Calculated properties

r2SCAN meta-GGA run on tetragonal Cr-Ir-Rh compound CrIr₂Rh(100) surface (I4/mmm), 3.8 Å film (remark: doubtful: it includes the strain energy of another functional's geometry) finished: surface energy = 3.02 J/m2
HSE12 run on monoclinic zirconium tantalum germanide Zr₂Ta₃Ge₄(010) surface (P2₁/c), 13.9 Å film (remark: doubtful: it includes the strain energy of another functional's geometry) finished: surface energy = 2.33 J/m2
EAM (force field) run on Co2Ni2Cu (P-3m1) finished: shear modulus (Hill average) = 70.58 GPa, Young's modulus (Hill average) = 184.9 GPa, elastic constant C11 = 275.0 GPa, elastic constant C12 = 129.4 GPa, elastic constant C13 = 90.08 GPa, elastic constant C33 = 294.1 GPa
PET-OMat-S (machine-learned potential) run on Ta2V4RhNi (Pm) finished: transverse speed of sound in a polycrystal = 2.880 km/s, elastic Debye temperature = 393.7 K